Task: estimate the MACE-MPA-0+D3(BJ) (machine-learned potential) result for MgS2 in R-3m.
Answer: V/N 19.8 Å³/atom

Task: estimate the SevenNet-0 (machine-learned potential) result for ScTi₃N₄ in Pm3̄m.
Answer: V/N 10.0 Å³/atom